Computed values

crystal & space group & theory & result \\
\hline
Mn2CrGeN & I4/mcm & DFT (r2SCAN) & calculated bandgap 0.00 eV \\
Y6GeTe3Se2 & C2/m & hybrid DFT (HSE06) & electronic density of states near the Fermi level (within about 0.4 eV) 0.337 states/eV per atom \\